First-principles data

Ca<sub>2</sub>TiSiO<sub>6</sub> (No. 123), +0.5% uniaxial strain along [110] by PBEsol → E<sub>strained</sub> − E<sub>unstrained</sub> 0.213 meV atom⁻¹, uniaxial stress (tension positive) 1.634 GPa
Zn<sub>2</sub>BiNbN<sub>4</sub> (No. 6), -1.5% biaxial strain in the (010) plane by PET-OMAD-S (machine-learned potential) → E<sub>strained</sub> − E<sub>unstrained</sub> 4.249 meV atom⁻¹, direction-averaged in-plane stress σ<sub>ip</sub> (positive for tension) -3.508 GPa
BaGeF6 (R-3m), +2.4% biaxial strain in the (0001) plane, other dimensions held by WC → E<sub>strained</sub> − E<sub>unstrained</sub> 5.555 meV atom⁻¹, direction-averaged in-plane stress σ<sub>ip</sub> (positive for tension) 2.408 GPa
Ca<sub>4</sub>PBiO (No. 107), +0.5% biaxial strain in the (100) plane by PBE → E<sub>strained</sub> − E<sub>unstrained</sub> 0.392 meV atom⁻¹, direction-averaged in-plane stress σ<sub>ip</sub> (positive for tension) 0.503 GPa
In<sub>2</sub>AlP<sub>2</sub>Sb (No. 44), -2% biaxial strain in the (001) plane by PBEsol → E<sub>strained</sub> − E<sub>unstrained</sub> 6.421 meV atom⁻¹, direction-averaged in-plane stress σ<sub>ip</sub> (positive for tension) -1.864 GPa
Hf<sub>3</sub>NbN<sub>4</sub> (No. 12), +2.4% biaxial strain in the (010) plane by PET-OMat-S (machine-learned potential) → E<sub>strained</sub> − E<sub>unstrained</sub> 18.58 meV atom⁻¹, direction-averaged in-plane stress σ<sub>ip</sub> (positive for tension) 10.54 GPa
Zn<sub>5</sub>S<sub>4</sub>Te (No. 119), +1% biaxial strain in the (001) plane by PET-OMAD-S (machine-learned potential) → E<sub>strained</sub> − E<sub>unstrained</sub> 1.077 meV atom⁻¹, direction-averaged in-plane stress σ<sub>ip</sub> (positive for tension) 0.818 GPa
zirconium cobalt hydride (ZrCoH<sub>3</sub>) (No. 63), +2.25% shear strain between [001] and [010] by MACE-MPA-0 (machine-learned potential) → E<sub>strained</sub> − E<sub>unstrained</sub> 0.877 meV atom⁻¹, stress in shear 1.593 GPa